Computed values

* β-ZrF4(100) with one added ZrF4 unit, reaction Zr* + 4 F* + 3 C2H6(g) → ZrF(C2H5)3(g) + 3 HF(g) at the added Zr atom (originally bonded to 6 F), 1.54 nm² cell: HSE06-D3(BJ)//r²SCAN+rVV10 (remark: r2SCAN+rVV10 missed its lab check on which materials etch) overall reaction energy, normalized per atom removed 8.91 eV